DFT results

dolomite-type MgSn(BO3)2
functional: r2SCAN meta-GGA
shear modulus: 91 GPa
Young's modulus: 228 GPa

beta-molybdenum disilicide (P6_222, #180)
functional: r2SCAN meta-GGA
density: 6.33 g/cm³
energy above competing phases: 30 meV/atom
cohesive energy: 5.43 eV/atom
lab value: density 6.32 g/cm³ (β, CrSi2 type)